Compound  System  Functional  Remark  ⁶⁷Zn quadrupolar coupling constant C_Q [MHz]  Electric field gradient asymmetry parameter
a-InGaZnO4 model prepared by cooling at 3 K/ps  Zn atom (bonded to 4 O at 1.87 to 2.13 Å), pristine, quenched model 2  DFT (r2SCAN)  such values missed their lab check; a learned potential made the glass  27.7  0.49